When CdZnRbBO₃Cl₂ in R3 is calculated with DFT-r2SCAN, the atomic volume is 23.5 Å³/atom. We ran DFT-PBEsol on Th₄N₄Cl₃F in Cm and found that its atomic volume is 22.1 Å³/atom.